First-principles data

r²SCAN gives Zr2Ru5AlSi2 (space group P4/mbm) a resistivity times mean free path along worst axis of 59.7 ×10⁻¹⁶ Ω m².

r2SCAN+U predicts that BaSrY4Cu2O10 (space group Pmc21) has an electrons per atom (filled shells, O 2p) of 5.1 and a band centre from the valence band top (filled shells, O 2p) of -1.98 eV.